Computed values

According to r2SCAN+rVV10, SrRuSb2 (space group P4/nmm) has a PDOS(E_F) of strontium 4d orbitals per eV per atom of Sr of 0.27, a PDOS(E_F) of ruthenium 4d orbitals per eV per atom of Ru of 0.58, a PDOS(E_F) of antimony 5s orbitals per eV per atom of Sb of 0.019 and a PDOS(E_F) of antimony 5p orbitals per eV per atom of Sb of 0.31.
According to r²SCAN, Au5In2 (space group C2/m) has a PDOS(E_F) of gold 5d orbitals per eV per atom of Au of 0.082, a PDOS(E_F) of indium 5s orbitals per eV per atom of In of 0.13 and a PDOS(E_F) of indium 5p orbitals per eV per atom of In of 0.36.
At the r²SCAN level, V2Ni5Ir2 (space group P-1) shows a PDOS(E_F) of vanadium 3d orbitals per eV per atom of V of 1.00, a PDOS(E_F) of nickel 3d orbitals per eV per atom of Ni of 0.94 and a PDOS(E_F) of iridium 5d orbitals per eV per atom of Ir of 0.73.
At the r²SCAN level, Sr2MgIn4Ga3 (space group P-4m2) shows a PDOS(E_F) of strontium 4d orbitals per eV per atom of Sr of 0.21, a PDOS(E_F) of indium 5s orbitals per eV per atom of In of 0.052, a PDOS(E_F) of indium 5p orbitals per eV per atom of In of 0.22, a PDOS(E_F) of gallium 4s orbitals per eV per atom of Ga of 0.035 and a PDOS(E_F) of gallium 4p orbitals per eV per atom of Ga of 0.16.
At the r²SCAN level, Hf2FeSb (space group P21/m) shows a PDOS(E_F) of hafnium 5d orbitals per eV per atom of Hf of 0.60, a PDOS(E_F) of iron 3d orbitals per eV per atom of Fe of 0.50, a PDOS(E_F) of antimony 5s orbitals per eV per atom of Sb of 0.015 and a PDOS(E_F) of antimony 5p orbitals per eV per atom of Sb of 0.13.
At the r²SCAN level, Nb2CrRh9 (space group P4/mmm) shows a PDOS(E_F) of niobium 4d orbitals per eV per atom of Nb of 0.38, a PDOS(E_F) of chromium 3d orbitals per eV per atom of Cr of 1.16 and a PDOS(E_F) of rhodium 4d orbitals per eV per atom of Rh of 0.61.
According to r²SCAN, Ta3Ru4Zn (space group P4/mmm) has a PDOS(E_F) of tantalum 5d orbitals per eV per atom of Ta of 0.53, a PDOS(E_F) of ruthenium 4d orbitals per eV per atom of Ru of 0.48 and a PDOS(E_F) of zinc 3d orbitals per eV per atom of Zn of 0.005.
According to r²SCAN, Sr5Mg18Si13 (space group P-62m) has a PDOS(E_F) of strontium 4d orbitals per eV per atom of Sr of 0.086 and a PDOS(E_F) of silicon 3p orbitals per eV per atom of Si of 0.061.
At the r²SCAN level, Sr3Ca4Sn3N2 (space group Cmmm) shows a PDOS(E_F) of strontium 4d orbitals per eV per atom of Sr of 0.10, a PDOS(E_F) of calcium 3d orbitals per eV per atom of Ca of 0.079, a PDOS(E_F) of tin 5s orbitals per eV per atom of Sn of 0.041, a PDOS(E_F) of tin 5p orbitals per eV per atom of Sn of 0.35 and a PDOS(E_F) of nitrogen 2p orbitals per eV per atom of N of 0.030.
At the r²SCAN level, YNi2Al2 (space group I4/mmm) shows a PDOS(E_F) of yttrium 4d orbitals per eV per atom of Y of 0.94, a PDOS(E_F) of nickel 3d orbitals per eV per atom of Ni of 0.57 and a PDOS(E_F) of aluminum 3p orbitals per eV per atom of Al of 0.57.
At the r²SCAN level, Sr2CuAu3Sn4 (space group P-4m2) shows a PDOS(E_F) of strontium 4d orbitals per eV per atom of Sr of 0.32, a PDOS(E_F) of copper 3d orbitals per eV per atom of Cu of 0.12, a PDOS(E_F) of gold 5d orbitals per eV per atom of Au of 0.094, a PDOS(E_F) of tin 5s orbitals per eV per atom of Sn of 0.065 and a PDOS(E_F) of tin 5p orbitals per eV per atom of Sn of 0.46.
At the r²SCAN level, BaMg4AuZn2 (space group R-3m) shows a PDOS(E_F) of barium 5d orbitals per eV per atom of Ba of 1.32, a PDOS(E_F) of gold 5d orbitals per eV per atom of Au of 0.034 and a PDOS(E_F) of zinc 3d orbitals per eV per atom of Zn of 0.004.
At the r²SCAN level, CuMn10N8 (space group C2/m) shows a PDOS(E_F) of copper 3d orbitals per eV per atom of Cu of 0.098, a PDOS(E_F) of manganese 3d orbitals per eV per atom of Mn of 0.29 and a PDOS(E_F) of nitrogen 2p orbitals per eV per atom of N of 0.12.
At the r²SCAN level, TlSr4Al2O9 (space group I4/mmm) shows a PDOS(E_F) of thallium 6s orbitals per eV per atom of Tl of 0.007, a PDOS(E_F) of thallium 6p orbitals per eV per atom of Tl of 0.016, a PDOS(E_F) of strontium 4d orbitals per eV per atom of Sr of 0.014, a PDOS(E_F) of aluminum 3p orbitals per eV per atom of Al of 0.008 and a PDOS(E_F) of oxygen 2p orbitals per eV per atom of O of 0.38.
According to r²SCAN, Zr2NiGa2 (space group C2/m) has a PDOS(E_F) of zirconium 4d orbitals per eV per atom of Zr of 1.16, a PDOS(E_F) of nickel 3d orbitals per eV per atom of Ni of 0.69, a PDOS(E_F) of gallium 4s orbitals per eV per atom of Ga of 0.017 and a PDOS(E_F) of gallium 4p orbitals per eV per atom of Ga of 0.27.
At the r²SCAN level, V4Mo5Cr (space group P4/mmm) shows a PDOS(E_F) of vanadium 3d orbitals per eV per atom of V of 0.52, a PDOS(E_F) of molybdenum 4d orbitals per eV per atom of Mo of 0.37 and a PDOS(E_F) of chromium 3d orbitals per eV per atom of Cr of 0.45.
According to r²SCAN, Sr6Pd2N (space group P21/c) has a PDOS(E_F) of strontium 4d orbitals per eV per atom of Sr of 0.43, a PDOS(E_F) of palladium 4d orbitals per eV per atom of Pd of 0.061 and a PDOS(E_F) of nitrogen 2p orbitals per eV per atom of N of 0.26.
At the r²SCAN level, Ca2VPt3Si4 (space group P-4m2) shows a PDOS(E_F) of calcium 3d orbitals per eV per atom of Ca of 0.34, a PDOS(E_F) of vanadium 3d orbitals per eV per atom of V of 1.17, a PDOS(E_F) of platinum 5d orbitals per eV per atom of Pt of 0.25 and a PDOS(E_F) of silicon 3p orbitals per eV per atom of Si of 0.39.
At the r2SCAN+rVV10 level, B2 EuSe shows a PDOS(E_F) of europium 5d orbitals per eV per atom of Eu of 0.071, a PDOS(E_F) of europium 4f orbitals per eV per atom of Eu of 0.35 and a PDOS(E_F) of selenium 4p orbitals per eV per atom of Se of 0.046.
According to r²SCAN, La4Y3Mg (space group P4/mmm) has a PDOS(E_F) of lanthanum 5d orbitals per eV per atom of La of 1.02, a PDOS(E_F) of lanthanum 4f orbitals per eV per atom of La of 0.093 and a PDOS(E_F) of yttrium 4d orbitals per eV per atom of Y of 0.66.
According to r²SCAN, WNi2Pt6 (space group C2/m) has a PDOS(E_F) of tungsten 5d orbitals per eV per atom of W of 0.63, a PDOS(E_F) of nickel 3d orbitals per eV per atom of Ni of 0.87 and a PDOS(E_F) of platinum 5d orbitals per eV per atom of Pt of 0.73.
At the r²SCAN level, AgIn4Ga5 (space group C2) shows a PDOS(E_F) of silver 4d orbitals per eV per atom of Ag of 0.064, a PDOS(E_F) of indium 5s orbitals per eV per atom of In of 0.10, a PDOS(E_F) of indium 5p orbitals per eV per atom of In of 0.29, a PDOS(E_F) of gallium 4s orbitals per eV per atom of Ga of 0.072 and a PDOS(E_F) of gallium 4p orbitals per eV per atom of Ga of 0.33.
According to r²SCAN, MgZr3Co4 (space group R-3m) has a PDOS(E_F) of zirconium 4d orbitals per eV per atom of Zr of 0.43 and a PDOS(E_F) of cobalt 3d orbitals per eV per atom of Co of 0.19.
According to r²SCAN, LaTiAs2 (space group R-3m) has a PDOS(E_F) of lanthanum 5d orbitals per eV per atom of La of 0.29, a PDOS(E_F) of lanthanum 4f orbitals per eV per atom of La of 0.093, a PDOS(E_F) of titanium 3d orbitals per eV per atom of Ti of 1.17, a PDOS(E_F) of arsenic 4s orbitals per eV per atom of As of 0.004 and a PDOS(E_F) of arsenic 4p orbitals per eV per atom of As of 0.10.
At the r²SCAN level, NbV5W6 (space group Immm) shows a PDOS(E_F) of niobium 4d orbitals per eV per atom of Nb of 0.44, a PDOS(E_F) of vanadium 3d orbitals per eV per atom of V of 0.82 and a PDOS(E_F) of tungsten 5d orbitals per eV per atom of W of 0.59.
At the r²SCAN level, Y2MnIr3Si4 (space group P-4m2) shows a PDOS(E_F) of yttrium 4d orbitals per eV per atom of Y of 0.66, a PDOS(E_F) of manganese 3d orbitals per eV per atom of Mn of 0.61, a PDOS(E_F) of iridium 5d orbitals per eV per atom of Ir of 0.44 and a PDOS(E_F) of silicon 3p orbitals per eV per atom of Si of 0.33.
At the r²SCAN level, ScMgPt4Ga2 (space group P4/mmm) shows a PDOS(E_F) of scandium 3d orbitals per eV per atom of Sc of 0.36, a PDOS(E_F) of platinum 5d orbitals per eV per atom of Pt of 0.18, a PDOS(E_F) of gallium 4s orbitals per eV per atom of Ga of 0.071 and a PDOS(E_F) of gallium 4p orbitals per eV per atom of Ga of 0.31.
At the r²SCAN level, Mg2CuGa3 (space group Pmm2) shows a PDOS(E_F) of copper 3d orbitals per eV per atom of Cu of 0.086, a PDOS(E_F) of gallium 4s orbitals per eV per atom of Ga of 0.079 and a PDOS(E_F) of gallium 4p orbitals per eV per atom of Ga of 0.35.
According to r²SCAN, Y3ZnN (space group Pnma) has a PDOS(E_F) of yttrium 4d orbitals per eV per atom of Y of 0.14, a PDOS(E_F) of zinc 3d orbitals per eV per atom of Zn of 0.004 and a PDOS(E_F) of nitrogen 2p orbitals per eV per atom of N of 0.008.
According to r²SCAN, Ac2H5 (space group I41/amd) has a PDOS(E_F) of actinium 6d orbitals per eV per atom of Ac of 0.35, a PDOS(E_F) of actinium 5f orbitals per eV per atom of Ac of 0.072 and a PDOS(E_F) of hydrogen 1s orbitals per eV per atom of H of 0.006.
According to r²SCAN, Sc3IrB7 (space group Cmcm) has a PDOS(E_F) of scandium 3d orbitals per eV per atom of Sc of 0.48, a PDOS(E_F) of iridium 5d orbitals per eV per atom of Ir of 0.36 and a PDOS(E_F) of boron 2p orbitals per eV per atom of B of 0.075.
According to r²SCAN, CuMnAsS4 (space group Imma) has a PDOS(E_F) of copper 3d orbitals per eV per atom of Cu of 0.21, a PDOS(E_F) of manganese 3d orbitals per eV per atom of Mn of 0.43, a PDOS(E_F) of arsenic 4s orbitals per eV per atom of As of 0.19, a PDOS(E_F) of arsenic 4p orbitals per eV per atom of As of 0.037 and a PDOS(E_F) of sulfur 3p orbitals per eV per atom of S of 0.35.